Calculated properties

With PBEsol on HSE06 geometries, we obtain for Co_Hf in ordered Hf₀.₅Zr₀.₅O₂ in Pc (polar orthorhombic phase, Hf and Zr in alternate (001) planes, charge -2, spin 3/2, about C1 symmetry, nucleus: O with 2 Zr at 2.08 to 2.20 Å, 1 Hf at 2.16 Å and 1 Co at 2.28 Å, 2.28 Å from the atom with the most spin) an isotropic hyperfine parameter a for ¹⁷O of -9.27 MHz, a ¹⁷O anisotropic hfi parameter (A∥ − a)/2 of -3.09 MHz, a CQ(¹⁷O) of -1.58 MHz and a Voronoi spin population of the atom of 0.048 electrons. Calculations on a regular Si-Si bond with added 2 H near the interface of SiO₂ on Si₀.₅Ge₀.₅(001) strained to Si (1.6 Å into the Si0.5Ge0.5 from interface 1) with HISS (remark: one site in one model; includes a wider rearrangement of the stack; its depth differs with its charge; not checked against measurements) yield an E_bind(2 H) referenced to free atoms, positive for binding, q = 0 for both initial and final states of 4.51 eV, a binding energy relative to 2 atomic H (positive if bound), EF = 0 at the Si₀.₅Ge₀.₅ VBM of 4.51 eV, a binding energy w.r.t. 2 gas-phase H atoms (positive when bound), mid-gap Fermi level of Si₀.₅Ge₀.₅ of 4.51 eV and an Eb relative to 2 isolated H atoms (Eb > 0 if bound), EF at the conduction band minimum of Si₀.₅Ge₀.₅ of 4.51 eV. With r²SCAN with half a core hole, we obtain for an O atom (neighbours Ga at 1.86 Å (which has 4 O), Zn at 2.01 Å (4 O), Zn at 2.06 Å (4 O), Zn at 2.15 Å (4 O); 2.42 Å from the defect) at an O vacancy (charge +2; the missing O was bonded to 2 Ga and 1 Zn; nearest metals Zn at 1.9 Å, Ga at 2.5 Å, Ga at 2.8 Å, Ga at 2.8 Å and Ga at 3.2 Å) in amorphous Ga-Zn oxide (Ga:Zn = 2:1) (1 eV broadening, energy scale calibrated to ZnO's measured peak) (remark: not checked against measurements; a learned potential made the glass) a peak absorption cross section at the oxygen K edge (1st peak out of 2) of 1.04 Mb and a maximum cross-section σ_max of O K-edge absorption peak 2 of 2 of 1.36 Mb. With HSE06, we obtain for Co_Zr in baddeleyite (ZrO₂) (charge +1, spin 2, about C1 symmetry, nucleus: O with 1 Co at 1.94 Å and 3 Zr at 2.23 to 2.35 Å, 1.94 Å from the atom with the most spin) (remark: a lower, rearranged state exists; the ground state is unsure) a p-projected spin magnetization within the atom's PAW sphere of 0.010 electrons. With PBEsol on HSE06 geometries, we obtain for Ag on Si's site in 4H-SiC in P63mc (4H polytype, charge -2, spin 1/2, on the hexagonal site of Si, about C1 symmetry, nucleus: Ag with 4 C at 2.14 to 2.16 Å, part of the defect, 2.15 Å from the atom with the most spin) (remark: transition-metal guests' couplings missed their lab check; the orbital term is left out, and may be large) a b(¹⁰⁷Ag) (A∥ = a + 2b) of -18.2 MHz. Calculations on Al₃Ta in I4/mmm (D022 structure, under a constant hydrostatic pressure of 4 GPa, in shear on (001) along [010], other stresses relaxed, stress and strain counted from the hydrostatic state) with r2SCAN (remark: past the first instability in r2SCAN) yield a min. Ta-Al distance at max. stress (neighbors defined at zero strain) of 2.63 Å, a maximum Ta–Al bond length at peak stress (bonds as defined in the unstrained crystal) of 3.53 Å, a shortest Al–Al bond length at peak stress among bonds present in the unstrained crystal of 2.61 Å and a largest separation of initially neighboring aluminum atoms at the highest stress reached of 3.38 Å. Calculations on a random atom in amorphous In-Ga oxide (In:Ga = 1:5) (defect-free) with LAK ΔSCF on r²SCAN geometries (remark: not checked against measurements; a learned potential made the glass) yield an avg. ΔBE(Ga 2p) (16 sites, vs. mean Ga BE of the defect-free film) of -0.02 eV, a shift in Ga 2p core-electron binding energy (ΔCEBE) from the Ga average of the film without defects, minimum of 16 sites of -0.52 eV, a Ga 2p chemical shift with respect to the average Ga 2p binding energy in the defect-free film, highest of 16 sites of 0.33 eV, a 1σ spread of the Ga 2p core-level binding-energy shift over 16 sites of 0.22 eV, a mean Ga 2p core-level binding-energy shift over the 7 sites bonded to 4 O (relative to the Ga mean in the defect-free film) of 0.04 eV and a mean Ga 2p core-level binding-energy shift over the 8 sites bonded to 5 O (relative to the Ga mean in the defect-free film) of -0.13 eV. Calculations on the reaction O-H* + SiH3Me → O-SiH2Me* + H2 (first ligand exchange) on (101) surface of α-cristobalite SiO₂ with 4.9 Q³ silanols per nm² (1.63 nm² cell) with transition-state theory on HSE06-D3(BJ)//r²SCAN+rVV10 with a CCSD(T) cluster correction (remark: r2SCAN+rVV10 missed its lab check on barriers) yield a base-10 logarithm of the forward reaction rate (s⁻¹ per vacant site) for the gaseous reactant at 1 Torr and 100 °C of -17.8, a base-10 logarithm of the forward reaction rate (s⁻¹ per vacant site) for the gaseous reactant at 1 Torr and 200 °C of -13.7, a base-10 logarithm of the forward reaction rate (s⁻¹ per vacant site) for the gaseous reactant at 1 Torr and 300 °C of -11.1, a base-10 logarithm of the forward reaction rate (s⁻¹ per vacant site) for the gaseous reactant at 1 Torr and 400 °C of -9.2, a log10 k for the surface reaction of the adsorbed reactant (k in s⁻¹, 100 °C) of -12.0 and a log10 k for the surface reaction of the adsorbed reactant (k in s⁻¹, 200 °C) of -7.2.